half-Heusler YNiBi [F-43m] / r²SCAN / bulk modulus 88 GPa
Cr3Rb2S4 [Cm], transition: Néel / PBE force theorem / Curie-Weiss temperature by the force theorem -998 K / magnon bandwidth by the force theorem 135 meV / magnon speed by the force theorem 36.3 km/s
NiInO3 [Cmcm] / r²SCAN+U / magnetic moment 0.00 μB per atom
CaTe6ThY2 [C2/m] / r²SCAN+rVV10 / magnetic moment 0.00 μB per atom